Simulation summary

[DFT (PBEsol)] cubic MnPd7 (space group Fm-3m) (remark: not the ground state): wavenumber of the lowest-lying optical phonon at the Brillouin zone centre (negative if imaginary) = 93.94 cm⁻¹
[r2SCAN meta-GGA] Ni2C (space group I4/mcm): wavenumber of the lowest-lying optical phonon at the Brillouin zone centre (negative if imaginary) = -151.5 cm⁻¹
[HSE06 hybrid DFT] A15 V3Ir (space group Pm-3n): wavenumber of the lowest-lying optical phonon at the Brillouin zone centre (negative if imaginary) = 149.4 cm⁻¹
[r2SCAN meta-GGA] Rb2AuH5 (space group I4mm): wavenumber of the lowest-lying optical phonon at the Brillouin zone centre (negative if imaginary) = 63.51 cm⁻¹, average high-frequency dielectric constant = 2.958, directionally averaged long-wavelength refractive index = 1.720
[r²SCAN+D3(BJ)] triclinic CH2N4 (space group P1), under 2 GPa pressure: wavenumber of the lowest-lying optical phonon at the Brillouin zone centre (negative if imaginary) = 144.6 cm⁻¹
[DFT (PBEsol)] tetragonal hafnium diselenide (space group I-42d): wavenumber of the lowest-lying optical phonon at the Brillouin zone centre (negative if imaginary) = 49.62 cm⁻¹, average high-frequency dielectric constant = 6.286, directionally averaged long-wavelength refractive index = 2.507, optical anisotropy Δn (n_e − n_o) = 0.093; vs measured: HfSe2 (P-3m1): electronic permittivity 8.05 (in the basal plane, infrared reflectivity), refractive index 2.84
[r2SCAN meta-GGA] rhombohedral RbScTe2 (space group R-3m), under uniaxial strain of +0.5% in the [1-100] direction: wavenumber of the lowest-lying optical phonon at the Brillouin zone centre (negative if imaginary) = 67.54 cm⁻¹, average high-frequency dielectric constant = 6.870, directionally averaged long-wavelength refractive index = 2.621
[rVV10] triclinic NiO2F2 (space group P-1), +2.4% uniaxial deformation along [010], cell otherwise fixed: wavenumber of the lowest-lying optical phonon at the Brillouin zone centre (negative if imaginary) = 143.7 cm⁻¹